- Si0.5Ge0.5(100)-(2×1) slab with one H adsorbed on each atom of the surface dimers, reaction Si-H* + MoCl5 → Si-MoCl4* + HCl, in-plane cell area 1.22 nm², pressure of the gas 10 Pa: transition-state theory on HSE06-D3(BJ)//r²SCAN+rVV10 (remark: r2SCAN+rVV10 missed its lab check on sticking probabilities; one random arrangement of the alloy; with estimated vibrations) log10 of the rate constant of the reaction from the adsorbed state in s⁻¹ (250 °C) 6.9
- bare Mo(110) slab, reaction Si(NCO)4 → Si(NCO)3* + NCO* at a full inhibitor layer of butanethiol (bound by BuSH → C4H9S* + ½ H2; 5.9 per nm²), in-plane cell area 1.54 nm², pressure of the gas 10 Pa: transition-state theory on rev-vdW-DF2//r²SCAN+rVV10 (remark: not checked against measurements; from a constrained structure, not a true saddle; its electronic state is in doubt; the inhibitors move aside, over an unknown barrier; the top may be a constrained point on the way into the layer; with estimated vibrations) log10 of the rate constant of the reaction from the adsorbed state in s⁻¹ (250 °C) -22.8
- (0001)-oriented β-Si3N4 surface exposing 6.0 Si-H sites/nm² and 6.0 NH sites/nm², reaction Si-H* + Ru(tmm)(CO)3 → Si-Ru(CO)3(tmm·H)* (Ru(tmm)(CO)3 = tricarbonyl(trimethylenemethane)ruthenium), in-plane cell area 1.50 nm², pressure of the gas 10 Pa: transition-state theory on ωB97M-V//r²SCAN+rVV10 (remark: r2SCAN+rVV10 missed its lab check on sticking probabilities; from a constrained structure, not a true saddle; with estimated vibrations) log10 of the rate constant of the reaction from the adsorbed state in s⁻¹ (250 °C) -14.4
- amorphous HfO2 with 6.7 OH/nm², reaction HfCl4 → HfCl3* + Cl* at a full inhibitor layer of butyltrihydroxysilane (bound by Si(nBu)(OH)3 + OH* → SiC4H11O3* + H2O; 4.2 per nm²), less one molecule per cell,, in-plane cell area 1.19 nm², pressure of the gas 10 Pa: transition-state theory on HSE06-D3(BJ)//r²SCAN+rVV10 (remark: not checked against measurements; from a constrained structure, not a true saddle; one patch of a glass that a learned potential made; the inhibitors move aside, over an unknown barrier; the reference layer relaxed to a lower form; the top may be a constrained point on the way into the layer; with estimated vibrations) log10 of the rate constant of the reaction from the adsorbed state in s⁻¹ (250 °C) 6.6
- bare W(110) slab, reaction [C5H14NSi]* + ZrCp(NMe2)3 → NMe2* + [C5H14NSi]Zr(C5H5)(NMe2)2* (ZrCp(NMe2)3 = (cyclopentadienyl)tris(dimethylamido)zirconium) at a full inhibitor layer of (dimethylamino)trimethylsilane (bound by SiMe3(NMe2) → SiC5H14N* + ½ H2; 2.0 per nm²), in-plane cell area 1.48 nm², pressure of the gas 10 Pa: transition-state theory on optB88-vdW//r²SCAN+rVV10 (remark: not checked against measurements; from a constrained structure, not a true saddle; with estimated vibrations) log10 of the rate constant of the reaction from the adsorbed state in s⁻¹ (250 °C) -21.1
- amorphous SiO2 with 4.1 OH/nm², reaction O-H* + Ir(MeCp)(chd) → O-Ir(MeCp)(chd·H)* (Ir(MeCp)(chd) = (1,3-cyclohexadiene)(methylcyclopentadienyl)iridium) at a full inhibitor layer of (dimethylamino)trimethylsilane (bound by SiMe3(NMe2) + H* → SiC3H9* + C2H7N; 2.8 per nm²), less one molecule per cell,, in-plane cell area 1.45 nm², pressure of the gas 10 Pa: transition-state theory on rev-vdW-DF2//r²SCAN+rVV10 (remark: not checked against measurements; one patch of a glass that a learned potential made; the slab has a lower form; with estimated vibrations) log10 of the rate constant of the reaction from the adsorbed state in s⁻¹ (250 °C) -7.8
- bare Ru(0001) slab, reaction Hf(NMe2)4 → Hf(NMe2)3* + NMe2* (Hf(NMe2)4 = tetrakis(dimethylamido)hafnium) at a full inhibitor layer of CF3C2H4SH (bound by CF3C2H4SH → C3H4SF3* + ½ H2; 5.7 per nm²), in-plane cell area 1.57 nm², pressure of the gas 10 Pa: transition-state theory on rev-vdW-DF2//r²SCAN+rVV10 (remark: not checked against measurements; a surface atom is drawn up, over an unknown barrier; from a constrained structure, not a true saddle; the inhibitors move aside, over an unknown barrier; with estimated vibrations) log10 of the rate constant of the reaction from the adsorbed state in s⁻¹ (250 °C) -63.0
- wurtzite CoO(0001) with 5.7 bridging OH per nm² (a model of cobalt's native oxide), reaction Ru(tmm)(CO)3 → Ru(tmm)(CO)2* + CO (Ru(tmm)(CO)3 = tricarbonyl(trimethylenemethane)ruthenium) at a full inhibitor layer of aniline (bound by aniline + OH* → C6H6N* + H2O; 3.6 per nm²), 1.40 nm² cell, gas at 10 Pa: transition-state theory on HSE06-D3(BJ)//r²SCAN+rVV10 (remark: not checked against measurements; from a constrained structure, not a true saddle; with estimated vibrations) log10 of the rate constant of the reaction from the adsorbed state in s⁻¹ (250 °C) -11.8
- bare TiN(100), reaction [C6H13BO2]* + Ru(tmm)(CO)3 → [C6H13BO2]Ru(tmm)(CO)2* + CO (Ru(tmm)(CO)3 = tricarbonyl(trimethylenemethane)ruthenium) at a full inhibitor layer of pinacolborane (bound by HBpin → HBpin*; 2.2 per nm²), 1.78 nm² cell, gas at 10 Pa: transition-state theory on rev-vdW-DF2//r²SCAN+rVV10 (remark: not checked against measurements; a structure isn't fully relaxed; from a constrained structure, not a true saddle; other bonds change too; with estimated vibrations) log10 of the rate constant of the reaction from the adsorbed state in s⁻¹ (250 °C) -26.1
- amorphous Al2O3 with 7.2 OH per nm², reaction SiH3Cl → SiH3* + Cl* (with one of the surface's OH pulled off it and onto the Si in the product's settled form, so that the unit has no bond to the surface), 1.11 nm² cell, gas at 10 Pa: transition-state theory on ωB97M-V//r²SCAN+rVV10 (remark: r2SCAN+rVV10 missed its lab check on sticking probabilities; a lower path may exist; includes a surface proton's move; one patch of a glass that a learned potential made; the slab has a lower form; with estimated vibrations) log10 of the rate constant of the reaction from the adsorbed state in s⁻¹ (250 °C) 0.0
- bare Cu(111) slab, reaction Co(CO)3(NO) → Co(CO)3* + NO* at a full inhibitor layer of aniline (bound by aniline → C6H6N* + ½ H2; 5.4 per nm²), less one molecule per cell,, in-plane cell area 1.48 nm², pressure of the gas 10 Pa: transition-state theory on optB88-vdW//r²SCAN+rVV10 (remark: not checked against measurements; from a constrained structure, not a true saddle; the top may be a constrained point on the way into the layer; with estimated vibrations) log10 of the rate constant of the reaction from the adsorbed state in s⁻¹ (250 °C) -4.6
- hydroxylated hexagonal La2O3(0001), with 10.0 OH per nm², reaction MoO2Cl2 → MoO2Cl* + Cl* at a full inhibitor layer of butanethiol (bound by BuSH + OH* → C4H9S* + H2O; 5.8 per nm²), less one molecule per cell,, 1.20 nm² cell, gas at 10 Pa: transition-state theory on optB88-vdW//r²SCAN+rVV10 (remark: not checked against measurements; from a constrained structure, not a true saddle; the slab has a lower form; the surface has many forms, and lower ones may exist; the top may be a constrained point on the way into the layer; the top of the way in, as none of the reaction's own was located; with estimated vibrations) log10 of the rate constant of the reaction from the adsorbed state in s⁻¹ (400 °C) 10.3
- amorphous MoO3 with 4.1 OH per nm² (a model of molybdenum's native oxide), carrying the product of Ru(dmbd)(CO)3 → Ru(dmbd)(CO)2* + CO, reaction Ru(dmbd)(CO)2* + H2 → RuH(CO)2(dmbd·H)*, 1.46 nm² cell, gas at 10 Pa: transition-state theory on rev-vdW-DF2//r²SCAN+rVV10 (remark: not checked against measurements; from a constrained structure, not a true saddle; its electronic state is in doubt; one patch of a glass that a learned potential made; the precursor's own reaction is doubtful; with estimated vibrations) log10 of the rate constant of the reaction from the adsorbed state in s⁻¹ (250 °C) 7.2
- bare Co(0001) slab, reaction CoCp(CO)2 → Co(CO)2* + C5H5* (CoCp(CO)2 = dicarbonyl(cyclopentadienyl)cobalt) at a full inhibitor layer of acetylacetone (enol) (bound by Hacac → C5H7O2* + ½ H2; 2.7 per nm²), less one molecule per cell,, in-plane cell area 1.47 nm², pressure of the gas 10 Pa: transition-state theory on rev-vdW-DF2//r²SCAN+rVV10 (remark: not checked against measurements; from a constrained structure, not a true saddle; other bonds change too; with estimated vibrations) log10 of the rate constant of the reaction from the adsorbed state in s⁻¹ (250 °C) 2.5